[HSE06] cubic BN, substitutional Fe impurity at the B site (FeB): minimum Fe–N interatomic distance in charge state +1 = 1.72 Å, displacement of Fe from the lattice site in charge state +1 = 0.01 Å, minimum Fe–N interatomic distance in charge state 0 = 1.80 Å, displacement of Fe from the lattice site in charge state 0 = 0.00 Å, minimum Fe–N interatomic distance in charge state -1 = 1.82 Å, displacement of Fe from the lattice site in charge state -1 = 0.00 Å
[DD-RSH-CAM] InN, Fe interstitial (Fe_i) (remark: this charge state isn't settled): minimum Fe–N interatomic distance in charge state +3 = 1.95 Å, minimum Fe–N interatomic distance in charge state +2 = 2.00 Å